Simulation summary

Compound & System & Functional & Result \\
\hline
monocation [La(HPO4)(H2O)8]⁺ in water solution & capped square antiprismatic, singlet, ligand bound by 1 phosphoryl O, protonated at phosphoryl O; ligand, in any protonation state: phosphate & ωB97M-V/SMD//B3LYP-D4 with no outer waters & La charge in Knizia's intrinsic atomic orbital scheme 1.70 e; sum of IAO partial charges over the atoms of the HPO4 ligand -1.50 e; mean net charge per inner-sphere water molecule in the intrinsic atomic orbital basis 0.10 e; most positive H atomic charge (IAO) 0.426 e \\
[La(HO2)(H2O)7]²⁺ in aqueous solution & distorted capped square antiprismatic, singlet, ligand bound by 1 O and 1 OH, protonated at coordinated O; ligand, in any protonation state: peroxide & ωB97M-V/SMD//B3LYP-D4 with no outer waters & La charge in Knizia's intrinsic atomic orbital scheme 1.70 e; sum of IAO partial charges over the atoms of the HO2 ligand -0.63 e; mean net charge per inner-sphere water molecule in the intrinsic atomic orbital basis 0.13 e; most positive H atomic charge (IAO) 0.428 e \\
aqueous [La(OH)4(H2O)]⁻ ion & distorted trigonal bipyramidal, singlet & ωB97M-V/SMD//B3LYP-D4 with no outer waters & La charge in Knizia's intrinsic atomic orbital scheme 1.63 e; average OH ligand charge (IAO) -0.68 e; intrinsic atomic orbital (IAO) charge of the aqua ligand 0.10 e; most positive H atomic charge (IAO) 0.420 e \\
[La(NH3)(OH)(H2O)7]²⁺ in aqueous solution & tricapped trigonal prismatic, singlet & ωB97M-V/SMD//B3LYP-D4 with no outer waters & La charge in Knizia's intrinsic atomic orbital scheme 1.70 e; intrinsic atomic orbital charge on the ammonia ligand 0.17 e; mean net charge per inner-sphere water molecule in the intrinsic atomic orbital basis 0.10 e; net IAO charge on coordinated hydroxide -0.58 e; most positive H atomic charge (IAO) 0.426 e \\